SrIrGa<sub>2</sub> in Pmmn was studied in DFT-r2SCAN, where its zz component of the Sr electric-field-gradient tensor in its principal axis system equals 1.95 ×10²¹ V/m², its (V<sub>xx</sub> − V<sub>yy</sub>)/V<sub>zz</sub> at the Sr site equals 0.73, its magnitude of e²qQ/h at the Sr site equals 14.4 MHz, its highest ν<sub>NQR</sub>(Sr) equals 2.29 MHz, its zz component of the Ga electric-field-gradient tensor in its principal axis system equals 12.0 ×10²¹ V/m² and its (V<sub>xx</sub> − V<sub>yy</sub>)/V<sub>zz</sub> at the Ga site equals 0.08.
Within r²SCAN+rVV10, K3AsBr6 in P21/c is found to have an average Bader volume of K of 21.8 Å3, an average Bader volume of As of 15.8 Å3 and an average Bader volume of Br of 41.3 Å3.